Calculated properties

Within r2SCAN+rVV10, Zn3Sb2As4 [P43212, tetragonal] is found to have a theoretical smallest valence-to-conduction band separation at the same k-point of 1.14 eV.

scheelite-type YVO4 [I41/a] was studied in HSE06, where its theoretical smallest valence-to-conduction band separation at the same k-point equals 4.40 eV. In the lab, YVO4 (I41/amd) shows a band gap of 3.8 eV.

Ca4As6O19 [I23] was studied in HSEsol, where its theoretical smallest valence-to-conduction band separation at the same k-point equals 4.58 eV, its theoretical density equals 4.76 g/cm3 and its decomposition energy (negative if stable) equals 84 meV per atom.

Mg2VO3 [Pmma, orthorhombic] was studied in r2SCAN+U, where its theoretical smallest valence-to-conduction band separation at the same k-point equals 2.63 eV.